Calculated properties

[r2SCAN with HSE06 band edges] cubic boron nitride, Si interstitial (Siᵢ) (remark: a lower state may be missing): highest stable charge state = 4 e
[DFT-HSE06] indium arsenide, Ge-for-In substitution (GeIn) (remark: this method missed its lab check): highest stable charge state = 1 e, lowest charge state that is stable = 0.00 e
[DFT-HSE06] bixbyite In2O3 in Ia-3, Cl on O's site (remark: a further charge may be stable; this method missed its lab check): highest stable charge state = 1 e, lowest charge state that is stable = 0.00 e
[DFT-HSE06] ordered In₀.₇₅Al₀.₂₅As in P4̄3m, no. 215, Na interstitial (Naᵢ), ordered alloy (remark: a lower state may be missing; this method missed its lab check): highest stable charge state = 1 e, lowest charge state that is stable = 0.00 e